First-principles data

## a-InGaZnO4 model prepared by cooling at 270 K/ps, Ga atom (with a share of the trapped electrons; neighbours O at 1.84, 1.97 and 1.98 Å; nearest metal In at 2.93 Å; 1.61 Å from the defect) at an O vacancy (charge 0; the missing O was bonded to 1 In, 1 Ga and 1 Zn; nearest metals Ga at 1.6 Å, In at 2.4 Å, Zn at 2.5 Å, Zn at 2.8 Å and In at 3.0 Å)
r2SCAN results
remark: a learned potential made the glass; it may ionize in a larger cell
gain of s electrons in the atom's sphere (relative to the same atom without the defect): 0.12